Calculated properties

Calculations on Mg on the Na site in O3-NaRhO2 with r2SCAN with HSE06 band edges (remark: further charges may be stable) yield a zero phonon line (hole capture at charge 0) of 2.67 eV, a relaxation energy (hole capture at charge 0) of 0.73 eV, a mean phonon energy (hole capture at charge 0) of 55 meV, a lower bound on the Huang Rhys factor (hole capture at charge 0) of 13.3, a classical barrier to nonradiative capture (hole capture at charge 0) of 1.27 eV and an emission peak if radiative (hole capture at charge 0) of 1.93 eV.

With r²SCAN, we obtain for the (001) surface plane of monoclinic CrSnO4 in P2_1/c (O termination above O and CrSn, from the bulk band edges) an electron affinity of 5.9 eV.

Calculations on rhombohedral Sc2GeS in R-3m with r²SCAN yield a formation energy of -1.5 eV per atom.

With r2SCAN with HSE06 band edges, we obtain for P on the As site in skutterudite CoAs3 (defect formation energy minimized over growth conditions) a formation energy with Fermi level in mid gap of 0.16 eV.

With HSE, we obtain for the (10-1) surface plane of monoclinic Ca3Ga2P4 in C2/c (Ga termination above CaP, from the bulk band edges) an electron affinity of 2.4 eV.

Calculations on the (101) surface plane of tetragonal Al4CON2 in I-42m (half a plane of O termination above Al, from the bulk band edges) with HSE yield an electron affinity of 2.8 eV.

Calculations on a random alloy of Cu2Cd0.125Zn0.875GeS4 in Pmn21 with r²SCAN yield a volume of 19 Å³ per atom.

Calculations on Se on the Sb site in orthorhombic PtSiSb in Pbca with HSE yield a transition level above valence band (+1/0) of 0.38 eV and a transition level below conduction band (+1/0) of 0.00 eV.